Computed values

## O vacancy with added N near the amorphous HfO2/amorphous In2O3 interface, 2.4 Å into the a-In2O3 from interface 1
r2SCAN results
remark: one site in one model; shallow levels aren't counted; includes a wider rearrangement of the stack; a more oxidized form may be more stable
stable charge state at the VBM of amorphous In2O3: 5 e